Calculated properties

## θ-aluminum oxide, Al vacancy, on the Al site with 4 O neighbours at a mean 1.77 Å, net spin 1 μB at charge -2 and 0 μB at charge -3
DD-r2SCAN results
remark: an unsure charge correction; such values missed their lab check
vertical transition energy for radiative electron capture, initial charge state -2: 3.36 eV
vertical optical transition energy for electron ionization at q = -3: 6.54 eV
vertical transition energy for radiative hole capture, initial charge state -3: 2.11 eV
vertical excitation energy from the VBM to the defect level, initial charge state -2: 5.29 eV

## amorphous indium gallium oxide with an atomic In:Ga ratio of 1:2, O atom (of a hydroxyl; neighbours In at 2.16 Å (which has 6 O), In at 2.20 Å (5 O), Ga at 2.26 Å (6 O); H at 0.989 Å; 0.99 Å from the defect) at interstitial H (charge +1; as a hydroxyl; nearest metals Ga at 2.3 Å, In at 2.5 Å, In at 2.5 Å, Ga at 2.7 Å and Ga at 2.9 Å), 1 eV broadening, energy scale calibrated to ZnO's measured peak
LAK with a full core hole on r2SCAN geometries results
remark: not checked against measurements; a learned potential made the glass
maximum cross-section σ_max of the 1st of 2 O K-edge absorption peaks: 1.33 Mb
cross section at the 2nd of 2 maxima in the O K-edge NEXAFS: 1.09 Mb

## amorphous indium zinc oxide with an atomic In:Zn ratio of 1:2, Zn atom (with a share of the trapped electrons; neighbours O at 1.97, 2.03 and 2.06 Å; nearest metal In at 2.64 Å; 1.96 Å from the defect) at an O vacancy with one H 4.2 Å away (charge -1; as H on metal; the missing O was bonded to 2 In and 2 Zn; the metals nearest to the vacant site are In at 1.6 Å, Zn at 2.0 Å, Zn at 2.5 Å, In at 3.1 Å and Zn at 3.3 Å)
DFT-r2SCAN results
remark: such values missed their lab check; a learned potential made the glass; it may ionize in a larger cell; metals trap two of the electrons, and in HSE06 such forms are almost never as stable as charge +1
QCC C_Q for Zn-67: -13.7 MHz
η (EFG): 0.67

## amorphous indium gallium zinc oxide with an atomic ratio of In:Ga:Zn = 1:4:1, O atom (bonded to 2 Ga and 1 Zn; 2.88 Å from the defect) at interstitial H (charge -1; as H on metal; nearest metals Ga at 1.6 Å, Zn at 2.4 Å, Ga at 2.8 Å, Zn at 2.9 Å and Ga at 3.0 Å)
DFT-r2SCAN results
remark: not checked against measurements; a learned potential made the glass; usually not the lowest form at this charge; without the cell's charged background, about 0.2 eV higher per unit of positive charge; with the core hole its sign may differ
initial-state ΔBE(O 1s) vs. the O mean in the defect-free film: -0.21 eV
initial-state ΔBE(O 1s) vs. the same atom without the defect: 0.11 eV

## surface decomposition of MoO2Br* to MoO2* + Br* on the Si termination of Mo5Si3(110)
optB88-vdW//rev-vdW-DF2 results
remark: the same calculation in rev-vdW-DF2 missed its lab check; no saddle, and the path may rise further
energy barrier of the proposed pathway from the adsorbed reactant: 0.35 eV

## HfO2 with the monoclinic P21/c structure and dual cation substitution by Ca (3.12%) and Mo (3.12%), stress-free, one quasi-random Hf30CaMoO64 cell
r2SCAN+rVV10 results
density: 9.867 g/cm3
effective frequency of the polar phonons: 340 cm-1

## bare In0.5Ga0.5As(110), C atom (bonded to 2 O and C) of intact adsorbed acetic acid, coverage 0.69 per nm²
PBEsol ΔSCF on r2SCAN+rVV10 geometries results
remark: its lab check passed, but had no case like this; the alloy is an ordered stand-in; less sure, as electrons probably drifted into a level that the hole pulls down
C 1s binding energy (referenced to the vacuum level of the adsorbate-free surface, calibrated to one measured line): 293.23 eV

## zirconium trialuminide (Al3Zr) [I4/mmm, no. 139], complex of an interstitial C atom and an Al vacancy, vacancy on the 4c Al site, D023 structure
r2SCAN + defect scattering theory results
remark: not checked against measurements
orientationally averaged specific residual resistivity (dilute limit): 20.8 μΩ cm per at.%
dilute-limit defect resistivity per at.% for current along a: 12.5 μΩ cm per at.%
out-of-plane (c-axis) residual resistivity per at.%, dilute limit: 37.4 μΩ cm per at.%